First-principles data

## AlLaNi2As2 (space group P-3m1, #164)
HISS results
V/N: 16.5 Å³/atom

## K3RbCl4 (space group Cmmm)
MACE-MPA-0 (machine-learned potential) results
V/N: 33.9 Å³/atom

## Zn4Ag3 (space group I4/mmm)
DFT-PBEsol results
compression modulus: 110 GPa

## ZrAu4 (space group I4/m)
HISS results
near-Fermi-level density of states (DOS, window half-width ≈ 0.2 eV): 0.242 states/eV per atom

## Sc5AlN6 (space group Pmmm)
TASK results
remark: doubtful
electron band mass: 0.32 mₑ

## SiSSe (space group Ima2)
HSE06+D3(BJ) results
theoretical min. direct gap: 3.545 eV

## YTaN2 (space group R-3m, #166)
DFT-r2SCAN results
a-axis length: 3.234 Å
c-axis lattice parameter: 16.10 Å
density: 10.17 g/cm3
average nearest-neighbor distance ⟨dNN⟩: 2.257 Å

## Ga5N2As2Sb (space group R3m)
PET-OMAD-S (machine-learned potential) results
elastic stiffness c44: 29.92 GPa
νH: 0.340
polycrystalline P-wave velocity: 4.491 km s⁻¹
transverse wave speed cT in a polycrystalline solid: 2.213 km s⁻¹
Debye temperature from elastic constants: 278.6 K

## Sc3Pd2Zn3 (space group P-62m, #189)
DFT-HSE06 results
V/N: 18.4 Å³/atom

## PdCu3 (space group I4/mmm, #139)
HSE03 results
theoretical Eg: 0.00 eV
experiment: PdCu3 (Fm-3m): band gap 0 eV (a metal, no gap)

## MgZn3Se3Te (space group P3m1)
MS1 results
hole effective mass mh* harmonically averaged over directions: 0.306 mₑ

## AlSi2HS (space group P3m1)
r2SCAN+rVV10 results
formation energy: -0.39 eV/atom